Computed values

pristine monoclinic HfO2(-111), one impact of a neutral 50 eV Ar atom, at 30° polar incidence onto a 0 K slab, trajectory passing 0.55 Å from Hf 1.2 Å below the top and 1.68 Å from O 0.6 Å below the top, depths measured from the host's highest atom, positive downward, negative above | r2SCAN molecular dynamics (remark: one trajectory, not a mean) | ΔE_pot(t = 102.5 fs): 15.54 eV | ΔE_pot(t = 311 fs): 12.18 eV
Cl-modified Si(100) (10.2 Cl nm⁻² added to the bare p(2×2) buckled-dimer reconstruction), one impact of a neutral 15 eV Ar atom, 0° incidence, targeted 0.1 Å from the highest atom, which is Cl, passing 0.10 Å from Cl 1.0 Å over the top and 1.68 Å from Si level with the top, 0 K slab, z positive into the surface from the host's highest atom | r2SCAN molecular dynamics (remark: one trajectory, not a mean) | ΔE_pot(t = 611.2 fs): 6.63 eV